First-principles data

r2SCAN+rVV10 run on bare Ir(111), surface Ir atom (bonded to 9 Ir, and to N of the adsorbate; 0.1 Å above the adsorbate-free surface's top heavy atom; one of 2 alike) beside intact adsorbed benzotriazole, coverage 0.98 per nm² finished: shortest bond length Ir-Ir = 2.67 Å, longest bond length Ir-Ir = 2.77 Å, bond length Ir-N (to the adsorbate) = 2.17 Å
CCSD(T)//ωB97X-D3(BJ) run on the gas-phase dissociative ionization e⁻ + HSO2 → S(O)H + O⁺ + 2 e⁻ (remark: not checked against measurements) finished: thermochemical threshold energy at 0 K = 17.25 eV
RPBE//rev-vdW-DF2 run on Ru(0001) slab with an Al(CH3) adsorbate layer, surface cell area 1.02 nm² (remark: not checked against measurements; lies above a mixture of thinner and denser layers in rev-vdW-DF2) finished: mean formation energy per adsorbate (2.9 per nm², against Al(s), CH4(g) and H2(g)) = -0.73 eV, mean formation energy per adsorbate (3.9 per nm², against Al(s), CH4(g) and H2(g)) = -0.77 eV
r2SCAN+rVV10//rev-vdW-DF2 run on surface-bound CN on silicon-terminated tetragonal WSi2(112) (remark: the same calculation in rev-vdW-DF2 missed its lab check) finished: formation energy (against CH4(g), NH3(g) and H2(g)) = 2.54 eV
PBE0-D3(BJ)//ωB97X-D3(BJ) run on the gas-phase dissociative electron attachment e⁻ + SnF3Br → SnF2Br⁻ + F (remark: not checked against measurements) finished: thermochemical threshold energy at 0 K = 0.41 eV
HSE06-D3//r2SCAN+rVV10 run on SiH(NMe2)3 adsorbed on Si(111), with one H on each top Si atom, molecular adsorption, coverage 0.87 nm⁻² (remark: not checked against measurements) finished: adsorption energy (negative if bound) = -0.66 eV
transition-state theory on HSE06-D3(BJ)//r2SCAN+rVV10 run on a-Ta2O5 slab with 4.7 surface OH per nm², reaction [C2H5O]* + MoO2Cl2 → Cl* + [C2H5O]MoO2Cl at a full inhibitor layer of ethanol (bound by EtOH + OH* → C2H5O* + H2O; 4.7 per nm²), less one molecule per cell,, cell footprint 1.27 nm², gas pressure set to 10 Pa (remark: not checked against measurements; in the adsorbed product the ligand only bridges to the surface; one patch of a glass that a learned potential made; the slab has a lower form; with estimated vibrations) finished: Arrhenius activation energy of desorption of the gaseous product (400 °C) = 0.98 eV, log10 of the rate constant of desorption of the gaseous product in s⁻¹ (400 °C) = 12.7
r2SCAN + harmonic transition-state theory run on a Si dangling bond (backed by two C and one N) near the interface of nitrided SiO2 on 4H-SiC(11-20), 0.6 Å into the 4H-SiC from interface 1, total charge 0, reaction: Si-H + H′2 → Si-H′ + HH′ (remark: one path at one site in one model; an end point may not be fully relaxed; only H's modes are counted; no tunnelling; the same calculation in HSE06 missed its lab check) finished: kinetic isotope effect on the forward rate, hydrogen over deuterium (at 125 °C) = 2.4, kinetic isotope effect on the forward rate, hydrogen over deuterium (at 400 °C) = 2.2, kinetic isotope effect on the reverse rate, hydrogen over deuterium (at 125 °C) = 2.7, kinetic isotope effect on the reverse rate, hydrogen over deuterium (at 400 °C) = 2.2
ωB97M-V//r2SCAN+rVV10 run on a-SiO2 slab with 4.1 surface OH per nm², reaction [C6H4N3]* + HfCp(NMe2)3 → NMe2* + [C6H4N3]Hf(C5H5)(NMe2)2 (HfCp(NMe2)3 = (cyclopentadienyl)tris(dimethylamido)hafnium) at a full inhibitor layer of benzotriazole (bound by benzotriazole + OH* → C6H4N3* + H2O; 2.1 per nm²), 1.45 nm² supercell (remark: not checked against measurements; one patch of a glass that a learned potential made; the separated products may be too high; the slab has a lower form) finished: reaction energy (from the separated reactants to the separated products) = -0.53 eV
CCSD(T)//PBE0-D3(BJ) run on gas-phase reaction Hacac → CH3C(O)CHCCH2 + H2O, Hacac: acetylacetone (enol) (remark: the same calculation in ωB97M-V missed its lab check on main-group barriers) finished: activation enthalpy at 298 K (one step) = 378.1 kJ/mol
r2SCAN meta-GGA run on amorphous InGaZnO4 with a low mass density of 4.75 g cm⁻³, O atom (bonded to 2 In and 1 Ga; 2.76 Å from the defect) at an O vacancy holding one H (charge -1; as H on metal; the missing O was bonded to 1 In, 1 Ga and 1 Zn; nearest metals In at 2.0 Å, Zn at 2.0 Å, Ga at 2.0 Å, Ga at 3.0 Å and Zn at 3.7 Å) (remark: such values missed their lab check; a learned potential made the glass; it may ionize in a larger cell; metals trap two of the electrons, and in HSE06 such forms are almost never as stable as charge +1) finished: quadrupole coupling C_Q of ¹⁷O = 4.68 MHz, field-gradient asymmetry η = 0.42
r2SCAN+rVV10 run on CO on bare C54-phase TiSi2(001), molecular adsorption, coverage 0.64 nm⁻² (remark: the thin slab distorts; the surface is metastable, as it has a lower form) finished: deformation energy of the surface = 0.33 eV, deformation energy of the adsorbate = 1.47 eV, interaction energy of the deformed adsorbate and surface = -3.81 eV, nonlocal dispersion term of the adsorption energy = -0.15 eV, zero-point energy change on adsorption = 0.07 eV, highest harmonic wavenumber of the adsorbate = 1179 cm-1
RPBE//rev-vdW-DF2 run on the reaction Zn(C2H5)Cl* → Zn(C2H5)* + Cl* on Mo(110) (remark: no saddle, as the path falls straight to the products; a reactant or product has no intact minimum) finished: energy of the proposed path's top relative to the gas-phase reactant = -0.58 eV
PBEsol ΔSCF on r2SCAN+rVV10 geometries run on hydroxylated monoclinic HfO2(-111) surface (2.3 terminal OH/nm², 2.3 bridging OH/nm²), surface Hf atom (bonded to 6 O, and to F of the adsorbate; 1.5 Å below the adsorbate-free surface's top heavy atom; one of 3 alike) beside the adsorbed product of the step O-H* + WF6 → O-WF5* + HF, adsorbed at an areal density of 0.76/nm² (remark: its lab check passed, but had no case like this; its calibration, in a metal, may not carry over; the product may have lower forms; less sure for a transition metal in a compound) finished: core-level Hf 4f7/2 binding energy (from the vacuum level of the adsorbate-free surface, calibrated to one measured line) = 21.25 eV
r2SCAN meta-GGA run on rutile SnO2, Er-on-Sn substitution, net charge -1 e finished: on-site force constant of Er (softest direction) = 11.6 eV/Å², on-site force constant of Er (intermediate direction) = 18.9 eV/Å², on-site force constant of Er (stiffest direction) = 23.1 eV/Å²
r2SCAN meta-GGA run on interstitial Cu in amorphous ZnSnO3, charge state +1, averaged over the lowest-energy site in each cell (remark: this method missed its lab check; a learned potential made the glass) finished: distance from Cu to its nearest atom = 1.83 Å